Computed values

Compound, System, Functional, Remark, Result
"ML MoS2:Cl (Cl in place of S, 2.9 per nm²)", "recoil ejection of MoCl from the surface, Mo at z_top − 1.90 Å (z_top = highest atom), MoCl kicked as one unit along the outward normal with its shared ligands, bonded to the surface via 4 Mo-S, 1 Mo-Cl and 2 Cl-Mo, A = 1.40 nm², T = 0 K, 14.76 eV recoil, single trajectory, fragment = kicked atoms + ligands that went with them − any that came off", r2SCAN molecular dynamics, -, magnetic moment within the departing fragment's atomic spheres (at 12.87 fs) 0.35 μB; magnetic moment within the departing fragment's atomic spheres (at 25.24 fs) 1.42 μB; magnetic moment within the departing fragment's atomic spheres (at 40.58 fs) 2.43 μB; magnetic moment within the departing fragment's atomic spheres (at 60.83 fs) 3.10 μB; magnetic moment within the departing fragment's atomic spheres (at 78.66 fs) 3.09 μB; magnetic moment within the departing fragment's atomic spheres (at 100.09 fs) 3.10 μB
reconstructed OH-terminated amorphous InGaZnO4, "recoil ejection of In from the surface, kick along the outward normal to the In atom, which has 6 In-O bonds to the surface and lies 2.19 Å below the highest atom, 1.16 nm² cell at 0 K, one trajectory after a recoil of 10.3 eV, the departing fragment being the kicked atoms with any ligands that hung on them, less any that have broken away", r2SCAN molecular dynamics, "may be off, as the trajectory didn't conserve energy well; a learned potential made the glass", magnetic moment within the departing fragment's atomic spheres (at 181.18 fs) 0.00 μB; magnetic moment within the departing fragment's atomic spheres (at 238.18 fs) 0.00 μB; magnetic moment within the departing fragment's atomic spheres (at 289.18 fs) 0.00 μB
"fluorinated anatase TiO2(101), with 5.2 terminal F and 5.2 bridging F per nm²", "recoil ejection of TiF from the surface, kick along the outward normal to the group TiF as a whole with ligands that it shared with its neighbours, which has 5 Ti-O and 1 F-Ti bonds to the surface and whose Ti lies 2.80 Å below the highest atom, 1.16 nm² cell at 0 K, one trajectory after a recoil of 24.8 eV, the departing fragment being the kicked atoms with any ligands that hung on them, less any that have broken away", r2SCAN molecular dynamics, -, magnetic moment within the departing fragment's atomic spheres (at 58.51 fs) 0.00 μB; magnetic moment within the departing fragment's atomic spheres (at 73.94 fs) 0.00 μB; magnetic moment within the departing fragment's atomic spheres (at 89.27 fs) 0.36 μB; magnetic moment within the departing fragment's atomic spheres (at 109.56 fs) 0.28 μB; magnetic moment within the departing fragment's atomic spheres (at 130.07 fs) 0.15 μB
"initially bare MgO(100), with O replaced by 2 F at 8.5 per nm²", "recoil ejection of MgF4 from the surface, kick along the outward normal to the group MgF4 as a whole with ligands that it shared with its neighbours, which has 1 Mg-O and 6 F-Mg bonds to the surface and whose Mg is outermost, 1.41 nm² cell at 0 K, one trajectory after a recoil of 11.25 eV, the departing fragment being the kicked atoms with any ligands that hung on them, less any that have broken away", r2SCAN molecular dynamics, -, magnetic moment within the departing fragment's atomic spheres (at 12.87 fs) 0.00 μB; magnetic moment within the departing fragment's atomic spheres (at 25.16 fs) 0.00 μB; magnetic moment within the departing fragment's atomic spheres (at 42.96 fs) 0.00 μB; magnetic moment within the departing fragment's atomic spheres (at 65.77 fs) 0.00 μB; magnetic moment within the departing fragment's atomic spheres (at 95.77 fs) 0.00 μB; magnetic moment within the departing fragment's atomic spheres (at 146.77 fs) 0.00 μB
"monoclinic ZrO2(-111), starting from the bare surface, with 2 F put in place of O at 3.0 per nm²", "recoil ejection of Zr from the surface, kick along the outward normal to the Zr atom, which has 4 Zr-O and 3 Zr-F bonds to the surface and lies 1.76 Å below the highest atom, 1.33 nm² cell at 0 K, one trajectory after a recoil of 20.15 eV, the departing fragment being the kicked atoms with any ligands that hung on them, less any that have broken away", r2SCAN molecular dynamics, -, magnetic moment within the departing fragment's atomic spheres (at 118.5 fs) 0.00 μB; magnetic moment within the departing fragment's atomic spheres (at 158.9 fs) 0.00 μB; magnetic moment within the departing fragment's atomic spheres (at 193.16 fs) 0.00 μB
"α-cristobalite SiO2(101) with 4.9 F per nm², then modified (O replaced by 2 F: 0.6 per nm²)", "recoil ejection of Si from the surface, kick along the outward normal to the Si atom and not to its ligands, which has 2 Si-O and 2 Si-F bonds to the surface or its ligands and lies 1.00 Å below the highest atom, 1.63 nm² cell at 0 K, one trajectory after a recoil of 20.26 eV, the departing fragment being the kicked atoms with any ligands that hung on them, less any that have broken away", r2SCAN molecular dynamics, -, magnetic moment within the departing fragment's atomic spheres (at 11.41 fs) 0.28 μB; magnetic moment within the departing fragment's atomic spheres (at 25.78 fs) 0.30 μB; magnetic moment within the departing fragment's atomic spheres (at 42.79 fs) 0.33 μB; magnetic moment within the departing fragment's atomic spheres (at 61.05 fs) 0.34 μB; magnetic moment within the departing fragment's atomic spheres (at 80.34 fs) 0.00 μB
"a-HfO2 with 6.7 OH per nm², modified by swapping OH for Cl at 3.3 per nm²", "recoil ejection of HfCl from the surface, Hf at z_top − 3.39 Å (z_top = highest atom), HfCl kicked as one unit along the outward normal with its shared ligands, bonded to the surface via 5 Hf-O, 1 Hf-Cl and 1 Cl-Hf, A = 1.19 nm², T = 0 K, 14.33 eV recoil, single trajectory, fragment = kicked atoms + ligands that went with them − any that came off", r2SCAN molecular dynamics, "may be off, as the trajectory didn't conserve energy well; a learned potential made the glass", magnetic moment within the departing fragment's atomic spheres (at 14.8 fs) 0.00 μB; magnetic moment within the departing fragment's atomic spheres (at 31.3 fs) 0.00 μB; magnetic moment within the departing fragment's atomic spheres (at 52.3 fs) 0.00 μB; magnetic moment within the departing fragment's atomic spheres (at 77.8 fs) 0.00 μB; magnetic moment within the departing fragment's atomic spheres (at 107.8 fs) 0.00 μB; magnetic moment within the departing fragment's atomic spheres (at 140.8 fs) 0.00 μB
"initially bare α-Al2O3(0001), then modified (O replaced by 2 F: 10.2 per nm²)", "recoil ejection of AlF from the surface, kick along the outward normal to the group AlF as a whole with ligands that it shared with its neighbours, which has 1 Al-O, 3 Al-F and 1 F-Al bonds to the surface and whose Al lies 2.74 Å below the highest atom, 1.37 nm² cell at 0 K, one trajectory after a recoil of 19.17 eV, the departing fragment being the kicked atoms with any ligands that hung on them, less any that have broken away", r2SCAN molecular dynamics, -, magnetic moment within the departing fragment's atomic spheres (at 6.04 fs) 0.00 μB; magnetic moment within the departing fragment's atomic spheres (at 12.22 fs) 0.00 μB; magnetic moment within the departing fragment's atomic spheres (at 18.79 fs) 0.00 μB; magnetic moment within the departing fragment's atomic spheres (at 26.94 fs) 0.00 μB; magnetic moment within the departing fragment's atomic spheres (at 37.43 fs) 0.00 μB; magnetic moment within the departing fragment's atomic spheres (at 51.76 fs) 0.00 μB
H-capped Si0.5Ge0.5(100)-(2×1) surface (one H per dimer atom) in which 6.5 H per nm² have been exchanged for F, "recoil ejection of F from the surface, kick along the outward normal to the F atom, which has 1 F-Si bond to the surface and is outermost, 1.22 nm² cell at 0 K, one trajectory after a recoil of 4.745 eV, the departing fragment being the kicked atoms with any ligands that hung on them, less any that have broken away", r2SCAN molecular dynamics, "may be off, as the trajectory didn't conserve energy well", magnetic moment within the departing fragment's atomic spheres (at 8.13 fs) 0.00 μB; magnetic moment within the departing fragment's atomic spheres (at 18.5 fs) 0.00 μB; magnetic moment within the departing fragment's atomic spheres (at 51.68 fs) 0.04 μB; magnetic moment within the departing fragment's atomic spheres (at 102.69 fs) 0.05 μB